| compound | space group | theory | remark | result |
|---|---|---|---|---|
| RbAlTe₂(110) surface | No. 140 | r2SCAN+rVV10 | may be polar | surface energy 0.86 J/m² |
| In₂Al₃BiSb₄ | No. 160 | HSE06+D3 | - | formation energy -0.10 eV per atom |
| V₅MoGe₂ | No. 38 | r²SCAN | - | volume 13.9 Å³ per atom |
| Rb₃ReO₅ | No. 147 | r²SCAN | - | formation energy -1.91 eV per atom |